Calculations on C₄O₂NCl₃ in P2₁, #4 with r²SCAN+D4 yield a cell volume per atom of 18.5 Å³/atom.
With r2SCAN meta-GGA, we obtain for the gadolinium vanadium boride GdVB₄ in Cmmm, #65 a cell volume per atom of 10.2 Å³/atom.
With r²SCAN+U, we obtain for KTi(SO4)2 in C2/m a cell volume per atom of 14.2 Å³/atom.
With r2SCAN meta-GGA, we obtain for Fe3CoB8 in Pm a cell volume per atom of 7.1 Å³/atom.